Calculated properties

At the PBE+D3(BJ) level, neutral fluorine at an interstitial site (F(i)) in 2H-tungsten diselenide [P63/mmc] (in-plane strain: +2.4% biaxial, plane: (0001), cell size: 24 atoms, μ_Se at the Se-rich limit) shows a formation energy of -0.16 eV.